* Y4InSe2S (space group I4/mmm): HSEsol elastic stiffness constant C33 202.1 GPa, elastic stiffness constant C44 30.79 GPa, energy relative to the composition-weighted average of Y₄InSe₃ and Y₄InS₃ in their I4/mmm forms 2.694 meV per atom, ν (Hill average) 0.250, polycrystalline longitudinal elastic wave velocity vl 4.992 km s⁻¹, speed of sound (shear waves, polycrystal) 2.881 km s⁻¹
* PdSe6I2 (space group P-1), sheet, 1 layer: r2SCAN+D3(BJ) computed bandgap 1.24 eV
* cubic perovskite strontium ferrate(IV), Cd_Fe, 1 in 7: PBEsol electronic DOS in a window of about ±0.4 eV centered on the Fermi energy 0.221 states/eV per atom, DOS spin polarization near EF -39.02 %, M_tot per cell 20.14 Bohr magnetons, largest local magnetic moment (spin contribution) 2.535 Bohr magnetons
* YNi₅B₂ (space group Immm, no. 71), neutral V_Y, 32-atom cell: LDA electronic DOS in a window of about ±0.4 eV centered on the Fermi energy 0.540 states/eV per atom